ordered AlP0.6As0.4 in R3m, P_{As}^0 defect (site 2 of 2), 30-atom supercell | WC | calculated widest band gap in the vicinity of the Fermi level: 1.268 eV | calculated energy of the lowest unoccupied state relative to the highest occupied state: 1.268 eV
demicheleite-(Br) (bismuth thiobromide), Te_{Br} defect, doped with 12.5% tellurium | PBE+D3(BJ) | calculated widest band gap in the vicinity of the Fermi level: 0.956 eV | calculated energy of the lowest unoccupied state relative to the highest occupied state: 0.191 eV; vs experiment: undoped BiSBr (SbSI type, Pnma): band gap = 1.88 eV
ordered Sn0.5Si0.5O2 in C2221, Si_{Sn}^0 defect, 24-atom supercell | HSE06@PBE | calculated widest band gap in the vicinity of the Fermi level: 5.169 eV | calculated energy of the lowest unoccupied state relative to the highest occupied state: 5.169 eV
ordered Ge2.5Si0.5N4 in Pm, Ga_{Ge} defect (site 5 of 5), 1 out of 10 | PBEsol | calculated widest band gap in the vicinity of the Fermi level: 2.269 eV | calculated energy of the lowest unoccupied state relative to the highest occupied state: 0.000 eV